Calculated properties

InGaO2 (space group Amm2) by r2SCAN+rVV10 => heat of formation -1.69 eV per atom
Ni1 Rb2 Se3 (space group P21/m, monoclinic) by r2SCAN => theoretical band gap 0.92 eV
SrSn2Sb2As4 (space group P3m1) by r2SCAN => shear modulus G 31 GPa, elastic modulus 75 GPa
O3 Pa1 Yb1 (space group Pnma, orthorhombic) by r2SCAN => V/N 15.1 Å^3/atom